When Mg₅CdS₆ (space group P3m1) is calculated with r²SCANh, the formation energy per atom is -1.54 eV atom⁻¹.
We ran r²SCAN+U+rVV10 on double perovskite NiMnSc₂O₆ (remark: the magnetic order is undecided) and found that its magnetization M is 0.50 μB/atom.